At the r²SCAN+rVV10 level, CaFeP in P4/nmm shows a mean Bader effective charge Q_B of Ca of 1.31 e, a mean Bader effective charge Q_B of Fe of 0.38 e and a mean Bader effective charge Q_B of P of -1.69 e.
At the DFT (r2SCAN) level, Cs3F5 in Fdd2 shows a Cs 5p orbital occupancy per atom of 5.9, a centre of gravity of the occupied Cs 5p states with respect to the top of the valence band of -5.60 eV, a F 2p orbital occupancy per atom of 5.5 and a centre of gravity of the occupied F 2p states with respect to the top of the valence band of -1.77 eV.
At the DFT (r2SCAN) level, ordered YIn0.5Al0.5 in P4/mmm shows a single-crystal elastic constant C11 of 126 GPa, a single-crystal elastic constant C12 of 9.1 GPa, a single-crystal elastic constant C13 of 57.2 GPa, a single-crystal elastic constant C33 of 77.2 GPa, a single-crystal elastic constant C44 of 58.7 GPa and a single-crystal elastic constant C66 of 9.6 GPa.
According to r²SCAN+rVV10, KRb2SbSe4 in I-42m has an electron eff. mass (ab plane) of 0.78 mₑ and a c-axis electron effective mass of 0.82 mₑ.